First-principles data

hexagonal gallium nitride (#186), S_N at an a-type edge threading dislocation, Burgers vector 1/3⟨11-20⟩, line along [0001], glide plane (1-100), core structure: 5/7 ring, one defect per 10.4 Å of line | HSE06 on r2SCAN geometries (remark: the same calculation in r2SCAN missed its lab check in Si) | E_b to the dislocation (E_b > 0 attractive), E_F − E_VBM = 1.6 eV: 1.70 eV | E_b to the dislocation (E_b > 0 attractive), E_F − E_VBM = 2.8 eV: 1.98 eV
Mo (Im-3m), S on Mo's site at the 1/2⟨111⟩ screw dislocation, Burgers vector 1/2⟨111⟩, line along ⟨111⟩, one defect per 8.1 Å of line | r2SCAN on PBEsol geometries (remark: this method missed its lab check in other metals) | dislocation binding energy E_b (E_b > 0 means attraction): 1.26 eV